Computed values

Q: What does GGA-PBEsol give for orthorhombic WLuO₄ [Cmmm] (fixed ScWO₄ cell)?
A: The DOS near EF (about ±0.2 eV) is 0.267 states/eV per atom.

Task: estimate the r²SCAN result for trigonal Sb₂AuTe₄ [P3m1].
Answer: DOS near EF (about ±0.2 eV) 0.462 states/eV per atom

Task: estimate the TPSS result for tetragonal Nb₉Hf [P4/mmm].
Answer: DOS near EF (about ±0.2 eV) 1.571 states/eV per atom

Q: What does BEEF-vdW give for CaNi2Sb2 [I4/mmm] (on the lattice of SrNi2Sb2)?
A: The DOS near EF (about ±0.2 eV) is 0.523 states/eV per atom.

Task: estimate the GGA-PBEsol result for monoclinic Au₄Pd₃Hf₂ [C2/m] (uniaxial [010] strain of +0.8%).
Answer: DOS near EF (about ±0.2 eV) 0.321 states/eV per atom, total energy per atom referenced to zero strain 0.407 meV atom⁻¹ and uniaxial stress (tension positive) 0.901 GPa

Q: What does GGA-PBEsol give for Mn6ZnSnN2 [P4/mmm]?
A: The DOS near EF (about ±0.2 eV) is 0.765 states/eV per atom, the spin polarization near the Fermi level is -28.35 % and the max. atomic spin moment ms is 1.075 μ_B.

Task: estimate the rev-vdW-DF2 result for monoclinic FeZrLuGe₂ [C2/m].
Answer: DOS near EF (about ±0.2 eV) 0.678 states/eV per atom

Q: What does LDA give for rhombohedral TaB₃ [R3̄m]?
A: The DOS near EF (about ±0.2 eV) is 0.083 states/eV per atom.

Task: estimate the r²SCAN result for trigonal PtIrBaSe₆ [P312].
Answer: DOS near EF (about ±0.2 eV) 0.798 states/eV per atom

Q: What does HSE give for FeSi [Pm-3m] (-1.5% uniaxial strain along [001], other dimensions held)?
A: The DOS near EF (about ±0.2 eV) is 0.050 states/eV per atom, the total energy per atom referenced to zero strain is 4.267 meV atom⁻¹ and the uniaxial stress (tension positive) is -9.331 GPa.

Task: estimate the TM result for InPbSb [P63mc] (-1.5% biaxial strain in the (0001) plane).
Answer: DOS near EF (about ±0.2 eV) 0.403 states/eV per atom, total energy per atom referenced to zero strain 2.644 meV atom⁻¹ and avg. in-plane stress (+ = tension) -0.883 GPa

Task: estimate the GGA-PBEsol result for orthorhombic Cu₂LuMg [Cmcm].
Answer: DOS near EF (about ±0.2 eV) 0.511 states/eV per atom and ΔE relative to Fm3̄m 51.21 meV atom⁻¹

Task: estimate the GGA-PBEsol result for bct elemental tin [I4/mmm].
Answer: DOS near EF (about ±0.2 eV) 0.520 states/eV per atom, Fermi-surface average of vF 15.54 10⁵ m/s, isotropic shear modulus μ (Hill approximation) 7.91 GPa, E_VRH 22.59 GPa, elastic stiffness coefficient c11 67.00 GPa and elastic stiffness coefficient c12 53.91 GPa
Measurements on Sn (I41/amd) find a shear modulus of 19 GPa (single crystal). Measurements on Sn (β, I41/amd) find a Young's modulus of 50 GPa (298 K).

Q: What does r²SCAN give for rhombohedral SbGaSe₂Te [R3m] (at p = 4 GPa) (remark: doubtful: the average over energy may be far from the value at the Fermi level itself, and can even change the other way)?
A: The DOS near EF (about ±0.2 eV) is 0.243 states/eV per atom.

Q: What does LDA give for zirconium tin carbide MAX phase?
A: The DOS near EF (about ±0.2 eV) is 0.382 states/eV per atom.

Q: What does LDA give for ZrTaSi [P-62m]?
A: The DOS near EF (about ±0.2 eV) is 0.937 states/eV per atom.